First-principles data

Formula  Symmetry  Case  Functional  Remark  Result
Cu2GaAlO4  Pmma  neutral O vacancy (next to 1 Al, 1 Cu and 2 Ga), 32-atom cell, from the pure elements  DFT-r2SCAN  -  formation energy 5.22 eV
UNi4In  F-43m  Cd substitutional on In, 1 in 4  DFT-HSE06  doubtful: the cells may be in different spin or electronic states, so their differences needn't come from the stated change  density of states within about 0.4 eV of the Fermi level 0.452 states/eV per atom; spin polarisation near the Fermi level -12.44 %; net spin moment of the cell 11.36 μB; largest spin moment on one atom 0.964 μB
ScBi3S6  P2_1/m  neutral Bi vacancy (site 1 of 3), 40-atom cell  DFT (LDA)  -  calculated widest gap near the Fermi level 0.862 eV; calculated gap between filled and empty levels 0.000 eV
Mn4GeS8  -  (001) slab, about 14 Å thick (on the ordered crystal's own axes), with O for the outermost S  DFT-PBEsol  -  mean distance to the nearest neighbour 2.099 Å; height between the outermost atoms 11.19 Å; distance from a replaced site to the nearest atom of the rest of the film 1.819 Å
Ag7In3  C2/m  -  DFT-r2SCAN  -  formation energy -0.04 eV/atom
Si2CGe  Cm  (010) surface, 10.0 Å film  DFT-PBEsol  -  ionization energy 4.86 eV
Y2PdAg  P4/mmm  -  N12  -  density of states within about 0.4 eV of the Fermi level 0.749 states/eV per atom
Zr3Ru2Si4  C2/m  neutral H at an interstitial site, 27-atom cell, from the pure elements  DFT-PBEsol  -  formation energy -0.02 eV
ScZrGa4(010)  Imm2  9.8 Å film  HSE12  doubtful: it includes the strain energy of another functional's geometry  surface energy 1.67 J/m2
BiGaO3  Pcca  (001) surface, 14.9 Å film  DFT-HSE06  -  electron affinity 2.42 eV
CuAg3Bi2O6  Pc  -  AM05  -  mean electron effective mass 1.71 m_e
VW4O12  I4/mmm  neutral O vacancy (2-fold site), 34-atom cell  DFT-r2SCAN  -  density of states within about 0.4 eV of the Fermi level 0.238 states/eV per atom; spin polarisation near the Fermi level 1.11 %; net spin moment of the cell 2.571 μB; largest spin moment on one atom 1.770 μB